Calculated properties

- monoclinic HfO2 (P21/c), La on Hf's site, net spin 3 μB at charge +2 and 2 μB at charge +1: HSE06 hybrid DFT (remark: the same atoms are lower as another defect; the host also self-traps holes; from an extrapolated curve; such barriers missed their lab check, and real ones can be far lower) hole capture barrier Eb (classical, CCD, initial charge state q = +1) 0.17 eV, Marcus barrier height for hole trapping at the defect with charge +1 0.18 eV